## CaPb3F8 (space group Pm-3m)
DFT (PBEsol) results
birefringence n_∥ − n_⊥ relative to the optic axis: 0.000

## NaBaSeF (space group P4/nmm)
N12 results
remark: doubtful
birefringence n_∥ − n_⊥ relative to the optic axis: -0.113

## SrTa2O6 (space group P4/mmm)
DFT (r2SCAN) results
birefringence n_∥ − n_⊥ relative to the optic axis: -0.009

## TaAsO5 (space group P4/n)
DFT (PBEsol) results
remark: doubtful: two programs disagree under PBEsol
birefringence n_∥ − n_⊥ relative to the optic axis: 0.051